[PBEsol (partly with r²SCAN force constants) + T-matrix and Boltzmann transport] bixbyite indium oxide (#206), indium vacancies, In site with C2 symmetry, charge state -3, free-carrier scattering neglected, defect concentration 1 × 10²⁰ cm⁻³ (remark: the same calculation in r2SCAN missed its lab check on dopants that give free carriers; the defect's scattering is probably a little low; the change in the bonds probably reaches beyond the atoms calculated; a lower structure may have been missed; this charge state may not be the stable one): mean phonon-defect scattering rate (0.5 THz) = 0.17 ns⁻¹, mean phonon-defect scattering rate (1 THz) = 2.7 ns⁻¹, mean phonon-defect scattering rate (1.5 THz) = 14 ns⁻¹, mean phonon-defect scattering rate (2 THz) = 43 ns⁻¹, mean phonon-defect scattering rate (3 THz) = 98 ns⁻¹, mean phonon-defect scattering rate (4 THz) = 110 ns⁻¹
[HISS] wurtzite gallium nitride (#186), complex of germanium replacing gallium and the hydrogen interstitial (Ge_{Ga}–H_{i}), total magnetic moment 1 μB for q = +1 and 0 μB for q = 0, metastable configuration at q = +1 (remark: one charge is never the lowest (negative U); the pair isn't bound at some charges; such barriers missed their lab check, and real ones can be far lower): classical capture barrier from the configuration-coordinate curves (electron capture at charge +1) = 0.21 eV, Marcus capture barrier (electron capture at charge +1) = 0.23 eV, classical capture barrier from the configuration-coordinate curves (hole capture at charge 0) = 0.09 eV, Marcus capture barrier (hole capture at charge 0) = 0.03 eV
[rev-vdW-DF2] Si(001)-2×1 surface without adsorbates, band of the bend of GeH bonded to three Si (2 modes per cell) at the reacting site after the step PH3(g) → PH2* + H* (at the two atoms of one dimer (bare Si and bare Ge)), lateral cell size 2.4 nm² (remark: the product may have lower forms): harmonic wavenumber (intensity-weighted mean) = 544 cm-1
[r²SCAN+rVV10] Y–Sc co-doped polar o-phase ZrO2 (Pca2_1) with Y on 6.25% and Sc on 6.25% of cation sites, compensated by vacancies on 3.12% of O sites, stress-free, Zr28Y2Sc2O62 SQS supercell, one configuration (remark: a more distorted form of the stress-free polar phase is lower): mean Bader charge of Y = 2.24 e, mean Bader charge of Zr = 2.68 e, mean Bader charge of Sc = 2.12 e, mean Bader charge of O = -1.35 e
[optB88-vdW//rev-vdW-DF2] Al(acac) adsorbed on Al-terminated RuAl(100), acac: acetylacetonate (remark: the same calculation in rev-vdW-DF2 missed its lab check): formation energy (against Al(s), CH4(g), H2O(g) and H2(g)) = 2.17 eV
[optB88-vdW//rev-vdW-DF2] O2 on O-precovered Ru(0001) (9.8 O/nm²), simulation cell of 1.02 nm² in the surface plane (remark: the same calculation in rev-vdW-DF2 missed its lab check on clean surfaces): adsorption energy (negative if bound) = -1.36 eV
[r²SCAN on HSE06 geometries] 4H-silicon carbide, complex of oxygen replacing carbon and phosphorus replacing silicon (OC–PSi), 4H polytype, charge +2, spin 1/2, on the hexagonal site of C and the quasi-cubic site of Si, about Cs symmetry, nucleus: C with 4 Si at 1.87 to 1.90 Å, 4.57 Å from the atom with the most spin, mean of 2 alike (remark: in a test radical the isotropic part was over 25% off the all-electron value): isotropic ¹³C hyperfine coupling a = 14.1 MHz, axial ¹³C hyperfine coupling b (A∥ = a + 2b) = 1.79 MHz
[HSE06 on r²SCAN geometries] a-InGaZnO (In:Ga:Zn = 1:3:6), O atom (bonded to 2 Ga and 1 Zn; 3.77 Å from the defect) at interstitial H (charge -1; as a hydroxyl; nearest metals Zn at 2.4 Å, Zn at 2.4 Å, Zn at 2.6 Å, Ga at 2.7 Å and Ga at 2.8 Å) (remark: such values missed their lab check; a learned potential made the glass; metals trap two of the electrons, and in HSE06 such forms are almost never as stable as charge +1; includes a lasting rearrangement of the glass): quadrupole coupling C_Q of ¹⁷O = 4.51 MHz
[r²SCAN+rVV10] bare W(110) surface, (cyclopentadienyl)trimethoxohafnium adsorbed on a full inhibitor layer of acetic acid (bound by AcOH → C2H3O2* + ½ H2; 7.4 per nm²), less one molecule per cell,, lateral cell area: 1.48 nm² (remark: not checked against measurements): molecular adsorption energy (negative if bound) = -0.44 eV
[dielectric-dependent range-separated hybrid r²SCAN] Ta_B in free-standing monolayer h-BN (remark: such values missed their lab check): transition level above valence band (+2/+1) = -0.33 eV, transition level relative to the vacuum level (+2/+1) = -8.17 eV, transition level above valence band (+1/0) = 3.57 eV, transition level relative to the vacuum level (+1/0) = -4.27 eV, transition level above valence band (0/-1) = 6.28 eV, transition level relative to the vacuum level (0/-1) = -1.56 eV
[HSE06 on r²SCAN geometries (VASP)] indium phosphide (InP) (#216), O substituting for P at the (111) coherent twin boundary, rotational twin, +1 charge state, energy zero at its bulk site on the lower-energy side of the polar interface (remark: not checked against measurements; uncertain by about 0.005 eV from the potential step across the fault): site energy (1.3 Å from the fault's middle towards the cation face, in hexagonal stacking) = -0.031 eV, site energy (2.1 Å from the fault's middle towards the anion face, in cubic stacking) = 0.024 eV
[ωB97M-V without VV10//ωB97X-D3(BJ)] gaseous GeF(OH)2, name: fluorodihydroxogermanium (remark: not checked against measurements): mean static electronic polarizability = 6.05 Å³
[optB88-vdW//r²SCAN+rVV10] a-HfO2 (6.7 OH/nm²), reaction HfCl4 → HfCl3* + Cl* at a full inhibitor layer of acetic acid (bound by AcOH + OH* → C2H3O2* + H2O; 6.7 per nm²), lateral cell area: 1.19 nm² (remark: not checked against measurements; from a constrained structure, not a true saddle; one patch of a glass that a learned potential made; other bonds change too): transition-state energy (relative to the separated reactants) = 2.93 eV, activation barrier (from the adsorbed state) = 4.49 eV, shift of the transition-state energy by the inhibitor (inhibited less uninhibited surface, each at its best site) = 4.93 eV
[r²SCAN+rVV10] Si42C10O64 model of amorphous silicon oxycarbide containing 9 at.% carbon and no hydrogen, one He atom, lowest-energy interstitial site of one cell, centre 3.03 Å from the nearest pristine host atom, shortest contact with the host He···O 3.03 Å (remark: not checked against measurements; the glass is a bond-switching model): solution energy (from the free gas, negative if bound) = -0.04 eV, zero-point correction to the solution energy = 0.02 eV
[PBE0-D3(BJ)/SMD//B3LYP-D4] Si–O bond cleavage by aqueous HF2⁻ at Si(OH)2-O in the Si(OH)2O(SiH2O)2 ring (a cluster model of strained SiO2), 3 additional explicit water molecules, 1 M etchant, associative mechanism (remark: this method missed its lab check): Gibbs energy barrier at 25 °C (largest rise from the reactants or any minimum reached first) = 47.4 kJ/mol, log10 of the Eyring rate per bond in s⁻¹ (25 °C, 1 mol/L of etchant) = 4.5
[HSE06 on r²SCAN geometries] a-InGaZnO (In:Ga:Zn = 2:1:3), Ga atom (neighbours O at 1.84, 1.86 and 1.86 Å; nearest metal Zn at 3.02 Å; 1.82 Å from the defect) with the most spin in its sphere at an O vacancy (charge +1; the missing O was bonded to 1 In, 1 Ga and 2 Zn; nearest metals Ga at 1.8 Å, Zn at 2.2 Å, Zn at 2.3 Å, In at 2.5 Å and Zn at 3.5 Å) (remark: a learned potential made the glass; this form is never the stable one in HSE06): net s spin on the atom (in its PAW sphere) = 0.076 electrons, net p spin on the atom (in its PAW sphere) = 0.097 electrons, net d spin on the atom (in its PAW sphere) = 0.008 electrons
[r²SCAN+rVV10] α-cristobalite SiO2(101) with 4.9 ≡Si-OH per nm² (one OH per surface Si bearing it), etch step (*O)3Si(OH) + HI(g) → (*O)3SiI + H2O(g) (HI replacing OH), lateral cell area of 1.63 nm² (remark: this method missed its lab check on barriers): activation barrier (from the adsorbed state) = 0.94 eV, transition-state energy (relative to the separated reactants) = 0.64 eV, reverse barrier (from the adsorbed products) = 0.75 eV
[ωB97X-D3(BJ)] reactant complex of the gas-phase ligand exchange Cu(hfac)(vtms) + AlH3 → CuH(vtms) + AlH2(hfac), singlet; hfac: hexafluoroacetylacetonate, vtms: vinyltrimethylsilane, SiC5H12: Al-O distance (bond that the reaction forms) = 3.27 Å, Al-O Mayer bond order (bond that the reaction forms) = 0.00
[scalar-relativistic Hartree-Fock] single gas-phase pair of neutral Li and O atoms, lowest-energy state found, with respect to the isolated atoms (remark: not checked against measurements): interaction energy (0.25 Å apart) = 399.0 eV, interaction energy (0.3 Å apart) = 261.6 eV, interaction energy (0.35 Å apart) = 177.5 eV, interaction energy (0.4 Å apart) = 124.6 eV, interaction energy (0.45 Å apart) = 90.35 eV, interaction energy (0.5 Å apart) = 67.78 eV
[r²SCAN-D4//PBE0-D3(BJ)] gas-phase reaction B(NHMe)3 → BH(NHMe)2 + HN=CH2 (remark: not checked against measurements): reaction enthalpy at 298 K = 181.5 kJ/mol
[ωB97X-D3(BJ)] gaseous MoO2(SiH3)I (remark: a species has a lower, rearranged form): dipole moment = 2.09 D
[harmonic transition-state theory on RPBE//rev-vdW-DF2] the reaction cyclo[C(CH2CH3)CH2CH2CH2CH2]* → cyclo[C(CH2CH3)CH2CH2CH2CH]* + H* on Al/Co-terminated CoAl(110) (remark: no saddle, as the path falls straight to the products): log10 of the forward rate constant in s⁻¹ (200 °C) = 12.1, log10 of the forward rate constant in s⁻¹ (300 °C) = 12.2, log10 of the forward rate constant in s⁻¹ (400 °C) = 12.3, log10 of the backward rate constant in s⁻¹ (300 °C, per site at unit coverages) = 4.1
[HSE] fluorine substituting for oxygen in amorphous indium zinc oxide with In:Zn = 1:5, on the site of a host O formerly bound to Zn (1.94 Å), Zn (1.94 Å), Zn (2.03 Å) and Zn (2.14 Å) (remark: a learned potential made the glass; not checked against measurements; one site in one model): transition level below conduction band (+1/-1) = -0.79 eV
[CCSD(T)//ωB97X-D3(BJ)] gaseous Zn(OtBu), name: (tert-butoxo)zinc (remark: not checked against measurements): vertical ionization energy = 8.11 eV, vertical electron affinity = 1.53 eV, adiabatic electron affinity = 1.71 eV, anion vertical detachment energy = 2.01 eV
[r²SCAN ΔSCF on r²SCAN+rVV10 geometries] hydroxylated monoclinic ZrO2 (-111) facet with 4.5 μ-OH groups per nm², C atom (in C3H7Cl2Si; bonded to 3 H and C) of reacted Si(nPr)Cl3 (split into C3H7Cl2Si (on O and Zr) and Cl (on Zr)), adsorption density 0.75 nm⁻² (remark: not checked against measurements; other products may be lower): core-level C 1s binding-energy shift (relative to C bonded to 3 H and C in gaseous Si(nPr)Cl3) = -1.60 eV, initial-state part of the C 1s shift (relative to C bonded to 3 H and C in gaseous Si(nPr)Cl3) = -0.78 eV, final-state (screening) part of the C 1s shift (relative to C bonded to 3 H and C in gaseous Si(nPr)Cl3) = -0.82 eV
[GGA-PBEsol] single Ru adatom on Ge-substituted Mo(110) (Ge in 1/4 of the top layer) (remark: not checked against measurements; the added element's arrangement is assumed): hopping diffusion barrier in the easiest direction = 0.745 eV, barrier for exchange with a surface atom = 0.419 eV
[rev-vdW-DF2] the reaction AlH3* + CuI* → AlH3I* + Cu* on Cu(111) (remark: this method puts whole depositions too far uphill; a bond is so stretched that an adsorbate may be little more than its pieces): reaction energy (each species adsorbed separately) = 0.17 eV
[GGA-PBEsol] Ni_4/graphene, unreacted on the surface (remark: the same calculation in r2SCAN+rVV10 missed its lab check): energy of the heaped or upright form less the flat-lying form = -0.79 eV
[DFT-LDA] Al-doped rutile TiO2 with 2 Al replacing Ti and 1 O vacancy per 8 formula units, film orientation: (100), biaxial strain: +1%, configuration: lowest-energy found, space group: P1, axes: ideal rutile, single domain, T: 0 K, strain fixed (remark: the same calculation in r2SCAN+rVV10 missed its lab check; undoped rutile TiO2 comes out much too soft): permittivity between fields of ±1 MV/cm (normal to the film) = 30.1, polarization induced by 1 MV/cm (normal to the film, in the stiffer sense) = 2.49 μC/cm², energy density stored at 1 MV/cm (normal to the film, in the stiffer sense) = 1.23 J/cm³
[ωB97M-V/SMD//B3LYP-D4] first transition state in the aqueous cleavage of the Zn-O bond of Zn(OH)(H2O)2-OSn(OH)3 (a cluster model of an oxide of In, Ga, Zn or Sn, such as IGZO or ITO) by H2O2 (keeping its O-O bond), 3 further explicit waters, etchant at 1 mol/L, a path on which the metal first binds the new group; at this point: Zn-O forms: Zn-O Wiberg bond order (bond to the leaving group) = 0.15, intrinsic atomic orbital charge on the central Zn = 1.56 e, intrinsic atomic orbital charge on the leaving O = -0.98 e, Zn-O Wiberg bond order (forming bond) = 0.04
[PBEsol on r²SCAN+rVV10 geometries] the 180° domain wall on (11-20) in wurtzite Al0.833Y0.167N, the armchair inversion boundary, one random arrangement of 240 sites (remark: not checked against measurements): wall energy = 233 mJ/m², mean barrier for the wall to move one step, held flat = 220 mJ/m²
[GGA-PBEsol] indium gallium zinc oxide (ZnInGaO4) (#160), lithium replacing gallium (LiGa), ordered structure, -2 charge state (remark: its small supercell probably lowers the symmetry): distance from Li to O (the 3 nearest O) = 2.00 Å, stretching force constant between Li and O (the 3 nearest O) = 1.0 eV/Å², distance from Li to O (the 4th nearest O) = 2.03 Å, stretching force constant between Li and O (the 4th nearest O) = 0.7 eV/Å², distance from Li to O (the 5th nearest O) = 2.17 Å, stretching force constant between Li and O (the 5th nearest O) = -0.3 eV/Å²